Simulation summary

[HSE06] HfNb2Mo (space group P4/mmm) (remark: doubtful: it includes the strain energy of another functional's geometry): heat of formation = -0.01 eV atom⁻¹